SnMgAg2Te4 [I-42m]; fully quasi-harmonic phonons in HSE06 (with r2SCAN's k-mesh correction); full-QHA orientation-averaged linear expansion coefficient αL at 300 K with the HSE06 hybrid functional: 8.4 10⁻⁶/K
Y2HfO5 [Cmcm]; fully quasi-harmonic phonons in HSE06 (with r2SCAN's k-mesh correction); full-QHA orientation-averaged linear expansion coefficient αL at 300 K with the HSE06 hybrid functional: 4.6 10⁻⁶/K